| formula | symmetry | system | method | remark | result |
|---|---|---|---|---|---|
| acid hydrolysis of the Si–O bond in the SiO2 cluster model Si(OSiH3)(OH)2-OSiH3 by aqueous H3O⁺ | - | 6 further explicit waters, etchant at 1 mol/L, an alternative to the lowest path found, associative path | LC-ωPBE-D3(BJ)/SMD//B3LYP-D4 | this method missed its lab check; probably too high, as the hydronium must stay beside the bond | maximum Gibbs energy rise from the reactants or any minimum to a later transition state at 25 °C 82.0 kJ/mol |
| interstitial Ir in amorphous CaMgSi2O6 | - | charge +2, mean over cells' lowest sites | r²SCAN | this method missed its lab check; a learned potential made the glass | nearest-neighbor distance of Ir 1.99 angstrom |
| the aqueous reaction H2O + SiF3(SiH2OH) → SiH3(OH) + SiF3(OH) | - | undissociated molecules at 1 mol/L in pure water, no explicit solvent | DLPNO-CCSD(T)/CBS//B3LYP-D4 plus ωB97M-V/SMD solvation | checked against only a few measurements | ΔG of reaction (25 °C) -130.2 kJ/mol |
| third transition state in the aqueous cleavage of the Si-N bond of Si(CH3)2(NH2)-NHSiH3 (a cluster model of SiCN) by two HF | - | 3 further explicit waters, etchant at 1 mol/L, its parts already together, associative path; at this point: Si-N breaks | ωB97M-V/SMD//B3LYP-D4 | - | bond order (Wiberg) of the Si–N linkage to the departing fragment 0.17; IAO atomic charge at the Si centre 1.70 e; leaving N atom charge (IAO) -1.00 e |
| hydroxylated (010) surface of β-Ga2O3 with terminal and bridging OH densities of 5.8 and 5.8 nm⁻², respectively | - | reaction O-SnMe(NMe2)2* + H2O → O-SnMe(NMe2)(OH)* + HNMe2 (co-reactant's ligand exchange; following O-H* + SnMe(NMe2)3 → O-SnMe(NMe2)2* + HNMe2; the grafted Sn is bonded to one O and one OH of the surface), 1.37 nm² cell | RPBE//r²SCAN+rVV10 | r2SCAN+rVV10 missed its lab check on barriers; a higher saddle may lie on the way; the barrier may be largely the molecule's release from another site | Ea (relative to the adsorbed state) 0.38 eV; apparent barrier referenced to separated reactants 0.35 eV; Ea,rev (from adsorbed products) 0.56 eV |
| hafnium orthosilicate | I41/amd, no. 141 | lanthanum-hydrogen pair (La_Hf–H_i), charge +2, spin 1, about C1 symmetry, nucleus: La with 8 O at 2.33 to 2.47 Å and 1 H at 2.65 Å, part of the defect, 4.78 Å from the atom with the most spin | PBEsol on HSE06 geometries | the defect's images may have set the spin's place | spin density integrated over the atom's Voronoi cell 0.013 electrons |
| cyclo[C(O)CHCH2CHCHCHCHCH]* + O* → cyclo[C(O)CCH2CHCHCHCHCH]* + OH* on Rh(100) | - | - | rev-vdW-DF2 | this method missed its lab check | Ea relative to separately adsorbed reactants 0.99 eV |
| bare ruthenium (10-10) facet | - | etch step HF(g) → F (on 1 Ru) + H (on 3 Ru) (HF breaking its H-F bond), 0.92 nm² cell | r²SCAN+rVV10 | r2SCAN+rVV10's magnetism here may be an artefact | F-H separation at the saddle point (bond broken in the reaction) 1.25 angstrom; ν_imag of the transition state (lower bound) 1220 1/cm |
| HZO | Pc, no. 7 | tantalum-yttrium pair (TaHf–YZr), polar orthorhombic phase, Hf and Zr in alternate (001) planes, charge -1, spin 1/2, about C1 symmetry, nucleus: Zr with 7 O at 2.05 to 2.25 Å, 3.46 Å from the atom with the most spin | HSE | not checked against measurements; the sign means little, as η is near 1 | ⁹¹Zr nuclear quadrupole coupling constant (NQCC) -14.4 MHz; η_EFG 0.99 |
| Al3Cu2 | P-3m1, no. 164 | random distribution of copper vacancies, 6.0 per 100 lattice sites, or 15% of the Cu sites | GGA-PBEsol | - | mass per unit volume 4.43 g/cm^3; volume change relative to the perfect crystal with the same number of lattice sites (uncertainty at least 0.5 percentage points) -2.5 % |
| adsorbed Si2H6 → adsorbed SiH3SiH2 + adsorbed H on Co/Si-terminated CoSi(100) bearing 0.6 iPr-dad ligands per nm² | - | 1.56 nm² cell, iPr-dad: 1,4-diisopropyl-1,4-diazabutadiene | rev-vdW-DF2 | - | stretched Si-H bond length in the TS geometry (bond breaking) 2.87 angstrom; magnitude of the imaginary frequency at the transition state in the rigid-slab approximation 125 1/cm; transition-state net Bader charge of the adsorbate -0.44 e; zero-point vibrational energy correction to the forward reaction barrier -0.10 eV |
| fcc platinum | - | nickel-vacancy pair (NiPt–VPt), in the lowest form on its migration path | GGA-PBEsol | a rival form or path lies close; this method missed its lab check | lowest principal value of the force dipole tensor (positive when it dilates the crystal) -19.1 eV; intermediate eigenvalue of the elastic dipole tensor (positive for lattice expansion) -19.0 eV; maximum eigenvalue of the elastic dipole tensor Pij (positive = expansive) -19.0 eV |